First-principles data

When the (110) surface of La2Ni3Si2 (C2/m) (10.4 Å film) is calculated with r2SCAN meta-GGA, the mean nearest-neighbour distance is 2.445 Å, the vertical distance between the film's topmost and bottommost nuclei is 9.520 Å and the shortest interatomic distance is 2.232 Å.

We ran r2SCAN meta-GGA on the (110) surface of Ti2WAl (P4/mmm) (11.4 Å film) and found that its mean nearest-neighbour distance is 2.699 Å, its vertical distance between the film's topmost and bottommost nuclei is 9.269 Å and its shortest interatomic distance is 2.618 Å.

We ran r2SCAN meta-GGA on the (100) face of GaRuV (I4mm, #107) (10.5 Å film) and found that its mean nearest-neighbour distance is 2.450 Å, its vertical distance between the film's topmost and bottommost nuclei is 9.753 Å and its shortest interatomic distance is 2.301 Å.

We ran HSE06 hybrid DFT on the (010) face of Cu2SiS3 (Fdd2, #43) (5.5 Å film) and found that its mean nearest-neighbour distance is 2.150 Å, its vertical distance between the film's topmost and bottommost nuclei is 4.152 Å and its shortest interatomic distance is 2.065 Å.

We ran r2SCAN meta-GGA on the (100) face of Ba3GeO (Pnma, #62) (7.5 Å film) and found that its mean nearest-neighbour distance is 2.729 Å, its vertical distance between the film's topmost and bottommost nuclei is 6.476 Å and its shortest interatomic distance is 2.463 Å.

We ran r²SCAN+D3(BJ) on a two-dimensional (2D) nanosheet of WSeTe (C2/m, #12) (4 layers) and found that its mean nearest-neighbour distance is 2.614 Å, its thickness d from the bottommost to the topmost atom is 24.24 Å and its average interlayer spacing is 6.836 Å.

When the (100) face of AuFrI2Cl (I4/mmm, #139) (4.1 Å film) is calculated with HSE06 hybrid DFT, the mean nearest-neighbour distance is 2.805 Å, the vertical distance between the film's topmost and bottommost nuclei is 3.749 Å and the shortest interatomic distance is 2.271 Å.

We ran DFT (PBEsol) on a film, in (100) orientation, of CdK2GeSe4 (about 8 Å thick (on the ordered crystal's own axes), with Te for the outermost Se) and found that its mean nearest-neighbour distance is 2.691 Å, its thickness d from the bottommost to the topmost atom is 6.819 Å and its distance from a substituent to the closest unsubstituted atom of the slab is 2.497 Å.

We ran DFT (PBEsol) on a (100) film of CaPd4In2 (about 12 Å thick (on the ordered crystal's own axes), with Mg for the outermost Ca) and found that its mean nearest-neighbour distance is 2.664 Å, its thickness d from the bottommost to the topmost atom is 9.713 Å and its distance from a substituent to the closest unsubstituted atom of the slab is 2.648 Å.

We ran r2SCAN meta-GGA on the (100) face of WTa6C7 (C2/m, #12) (9.8 Å film) and found that its mean nearest-neighbour distance is 2.090 Å, its vertical distance between the film's topmost and bottommost nuclei is 9.241 Å and its shortest interatomic distance is 2.015 Å.

When the (010) surface of Ir3Zn2Ga (Cmmm) (6.4 Å film) is calculated with r2SCAN meta-GGA, the mean nearest-neighbour distance is 2.570 Å, the vertical distance between the film's topmost and bottommost nuclei is 4.491 Å and the shortest interatomic distance is 2.527 Å.

When a film, in (11-20) orientation, of LiBr (about 8 Å thick, with Cl for the outermost Br) is calculated with DFT (PBEsol), the mean nearest-neighbour distance is 2.336 Å, the thickness d from the bottommost to the topmost atom is 5.869 Å and the distance from a substituent to the closest unsubstituted atom of the slab is 2.272 Å.

We ran r2SCAN meta-GGA on the (010) surface of LaSbP2 (Cm) (4.0 Å film) and found that its mean nearest-neighbour distance is 2.615 Å and its vertical distance between the film's topmost and bottommost nuclei is 4.586 Å.

We ran r2SCAN meta-GGA on the (010) face of CrCu2Na2Te4 (C2/m, #12) (4.0 Å film) and found that its mean nearest-neighbour distance is 2.620 Å, its vertical distance between the film's topmost and bottommost nuclei is 4.288 Å and its shortest interatomic distance is 2.400 Å.

We ran r2SCAN meta-GGA on the (11-20) face of Al2Pd4TiHf (P-6m2, #187) (6.3 Å film) and found that its mean nearest-neighbour distance is 2.573 Å, its vertical distance between the film's topmost and bottommost nuclei is 4.454 Å and its shortest interatomic distance is 2.490 Å.

When a (100) film of SrMgAg5 (about 7 Å thick, with Au for the outermost Ag) is calculated with DFT (PBEsol), the mean nearest-neighbour distance is 2.785 Å, the thickness d from the bottommost to the topmost atom is 5.883 Å and the distance from a substituent to the closest unsubstituted atom of the slab is 2.742 Å.

We ran HSE06 hybrid DFT on the (100) face of ZnTl2F4 (I4/mmm, #139) (6.2 Å film) and found that its mean nearest-neighbour distance is 2.235 Å, its vertical distance between the film's topmost and bottommost nuclei is 4.178 Å and its shortest interatomic distance is 1.940 Å.

When the (100) surface of SrCl4 (P-1) (10.2 Å film) is calculated with r2SCAN meta-GGA, the mean nearest-neighbour distance is 2.489 Å, the vertical distance between the film's topmost and bottommost nuclei is 9.055 Å and the shortest interatomic distance is 2.073 Å.

When the (100) face of ScYTe (P4/nmm, #129) (12.6 Å film) is calculated with r2SCAN meta-GGA, the mean nearest-neighbour distance is 3.059 Å, the vertical distance between the film's topmost and bottommost nuclei is 10.94 Å and the shortest interatomic distance is 3.005 Å.

When the (001) face of FeLa3C3 (Cmcm, #63) (5.4 Å film) is calculated with DFT (PBEsol), the mean nearest-neighbour distance is 2.086 Å, the vertical distance between the film's topmost and bottommost nuclei is 2.926 Å and the shortest interatomic distance is 1.779 Å.

When the (010) face of Al2InP2As (Cm, #8) (4.0 Å film) is calculated with HSE06 hybrid DFT, the mean nearest-neighbour distance is 2.348 Å, the vertical distance between the film's topmost and bottommost nuclei is 2.712 Å and the shortest interatomic distance is 2.286 Å.

We ran r2SCAN meta-GGA on the (100) face of InPdZr6 (I4/mmm, #139) (6.6 Å film) and found that its mean nearest-neighbour distance is 2.964 Å, its vertical distance between the film's topmost and bottommost nuclei is 4.594 Å and its shortest interatomic distance is 2.798 Å.

When the (110) face of Cu2PdY3 (P4/mmm, #123) (9.7 Å film) is calculated with r2SCAN meta-GGA, the mean nearest-neighbour distance is 2.827 Å, the vertical distance between the film's topmost and bottommost nuclei is 7.562 Å and the shortest interatomic distance is 2.801 Å.

When the (11-20) face of BiY2Te (R-3m, #166) (4.4 Å film) is calculated with r2SCAN meta-GGA, the mean nearest-neighbour distance is 2.984 Å, the vertical distance between the film's topmost and bottommost nuclei is 3.064 Å and the shortest interatomic distance is 2.972 Å.

When the (001) face of In2AuPd8 (Immm, #71) (12.0 Å film) is calculated with r2SCAN meta-GGA, the mean nearest-neighbour distance is 2.699 Å, the vertical distance between the film's topmost and bottommost nuclei is 10.71 Å and the shortest interatomic distance is 2.652 Å.

We ran r2SCAN meta-GGA on the (110) face of Mo2TaSi6 (C2/m, #12) (8.5 Å film) and found that its mean nearest-neighbour distance is 2.515 Å, its vertical distance between the film's topmost and bottommost nuclei is 7.940 Å and its shortest interatomic distance is 2.427 Å.

When the (11-20) face of Sn2CuAuPd (P3m1, #156) (8.8 Å film) is calculated with r2SCAN meta-GGA, the mean nearest-neighbour distance is 2.662 Å, the vertical distance between the film's topmost and bottommost nuclei is 7.171 Å and the shortest interatomic distance is 2.560 Å.

We ran r2SCAN meta-GGA on the (100) surface of SrV3O8 (C2/m) (8.6 Å film) and found that its mean nearest-neighbour distance is 1.737 Å, its vertical distance between the film's topmost and bottommost nuclei is 8.135 Å and its shortest interatomic distance is 1.575 Å.

When the (11-20) face of RhFrF6 (R-3, #148) (12.0 Å film) is calculated with r2SCAN meta-GGA, the mean nearest-neighbour distance is 2.026 Å, the vertical distance between the film's topmost and bottommost nuclei is 10.85 Å and the shortest interatomic distance is 1.849 Å.

We ran r2SCAN meta-GGA on the (001) surface of LaNiCu2 (P-1) (12.0 Å film) and found that its mean nearest-neighbour distance is 2.531 Å, its vertical distance between the film's topmost and bottommost nuclei is 9.915 Å and its shortest interatomic distance is 2.388 Å.

We ran DFT (PBEsol) on the (110) surface of VIrCoAl (F-43m) (6.2 Å film) and found that its mean nearest-neighbour distance is 2.457 Å, its vertical distance between the film's topmost and bottommost nuclei is 4.525 Å and its shortest interatomic distance is 2.365 Å.

We ran r2SCAN meta-GGA on the (10-10) surface of Ti6SnSb2 (P-62m) (12.4 Å film) and found that its mean nearest-neighbour distance is 2.752 Å, its vertical distance between the film's topmost and bottommost nuclei is 10.60 Å and its shortest interatomic distance is 2.654 Å.